compound; space group; case; functional; remark; result
ReAl6; Cmcm; off-center Cl on Al's site, Al at the 8f position; LAK + defect scattering theory; "not checked against measurements; only the initial slope, as a whole at.% may add far less; only metastable, as the same atoms are lower as a pair"; orientationally averaged specific residual resistivity (dilute limit) 85.7 μΩ cm per at.%
Mo3Al8; C2/m; C(i)–V(Al), Al vacancy at the 4i site, nearest neighbor Al at 2.68 Å, β = 101°; r2SCAN + defect scattering theory; "not checked against measurements; only the initial slope, as a whole at.% may add far less; may not be converged with the cell's size"; "orientationally averaged specific residual resistivity (dilute limit) 7150 μΩ cm per at.%; specific residual resistivity along the a axis (dilute limit) 5430 μΩ cm per at.%; b-axis residual resistivity per atomic percent in the dilute limit 9890 μΩ cm per at.%; specific residual resistivity along the c axis (dilute limit) 6230 μΩ cm per at.%"
CaAl2; Fd-3m; added Ca atom, occupying an Al site after displacing its Al atom; LAK + defect scattering theory; "not checked against measurements; less reliable, as a host atom has left its site"; specific residual resistivity (dilute limit) 26.3 μΩ cm per at.%
Al3Ru2; I4/mmm; N at a vacancy of Ru near Ru on Al's site, replacing one 2a Al atom; RPBE + defect scattering theory; not checked against measurements; orientationally averaged specific residual resistivity (dilute limit) 99.5 μΩ cm per at.%
NbAl3; I4/mmm; H(i)–V(Nb), Al3Ti-type structure; r2SCAN + defect scattering theory; "not checked against measurements; only the initial slope, as a whole at.% may add far less; may not be converged with the cell's size"; "orientationally averaged specific residual resistivity (dilute limit) 76.9 μΩ cm per at.%; specific residual resistivity along the a axis (dilute limit) 81.2 μΩ cm per at.%; specific residual resistivity along the c axis (dilute limit) 68.3 μΩ cm per at.%"
NiSi2; Fm-3m; Cl at a vacancy of Si near Si on Ni's site; RPBE + defect scattering theory; "not checked against measurements; the real crystal may never be dilute in its defects"; specific residual resistivity (dilute limit) 32.7 μΩ cm per at.%
TiSi2; Fddd; off-center S on Ti's site, with a the shortest axis and c the longest; PBEsol + defect scattering theory; "not checked against measurements; only metastable, as the same atoms are lower as a pair"; orientationally averaged specific residual resistivity (dilute limit) 27.1 μΩ cm per at.%
AlCu3; Pmmn; O(i)–V(Cu), Cu vacancy at Wyckoff 2b, a < b; RPBE + defect scattering theory; not checked against measurements; orientationally averaged specific residual resistivity (dilute limit) 11.9 μΩ cm per at.%